Calculated properties

According to transition-state theory on HSE06-D3(BJ)//r2SCAN+rVV10, the reaction [C2F3O2]* + Mo(CO)6 → [C2F3O2]Mo(CO)5* + CO at a full inhibitor layer of CF3COOH (bound by CF3COOH + OH* → C2O2F3* + H2O; 3.4 per nm²) on amorphous SiO2 with 4.1 OH per nm² (1.45 nm² cell, gas at 10 Pa) (remark: not checked against measurements; an unconfirmed saddle; one patch of a glass that a learned potential made; the slab has a lower form; with estimated vibrations) has a log10 of the net rate per site in s⁻¹, ignoring competing reactions (150 °C) of -12.0, a log10 of the net rate per site in s⁻¹, ignoring competing reactions (250 °C) of -9.7 and a log10 of the net rate per site in s⁻¹, ignoring competing reactions (350 °C) of -8.1.